DFT results

monoclinic HfO2, copper interstitial (Cu_i), charge state -1; r2SCAN meta-GGA (remark: such values missed their lab check, which had only other elements; the frozen core may make Hf's shifts 10 to 20% too large); initial-state Hf 4f core-level shift ΔEB with respect to the perfect crystal for the atom at 2.5 Å from the defect centre -0.70 eV; initial-state Hf 4f BE shift vs. pristine bulk (one atom at 2.6 Å from the defect center, lower-valued of 2 distinct environments there) -0.55 eV; initial-state Hf 4f core-level binding energy shift relative to the pristine crystal for an atom 2.6 Å from the defect center (higher value of 2 inequivalent site types at that distance) -0.09 eV; initial-state Hf 4f BE shift vs. pristine bulk (one atom at 2.8 Å from the defect center, lower-valued of 2 distinct environments there) -0.44 eV; initial-state Hf 4f core-level binding energy shift relative to the pristine crystal for an atom 2.8 Å from the defect center (higher value of 2 inequivalent site types at that distance) -0.10 eV; initial-state Hf 4f core-level shift ΔEB with respect to the perfect crystal for the atom at 3.0 Å from the defect centre -0.06 eV
HfZrO4 (space group Pc), N on O's site, polar orthorhombic phase, Hf and Zr in alternate (001) planes, charge +1, on the O site with 2 Hf at 2.04 to 2.13 Å and 1 Zr at 2.17 Å; r2SCAN meta-GGA (remark: such values missed their lab check, which had only other elements; the frozen core may make Hf's shifts 10 to 20% too large); initial-state Hf 4f core-level shift ΔEB with respect to the perfect crystal for the atom at 2.1 Å from the defect centre -0.01 eV; initial-state Hf 4f core-level shift ΔEB with respect to the perfect crystal for the atom at 2.2 Å from the defect centre -0.11 eV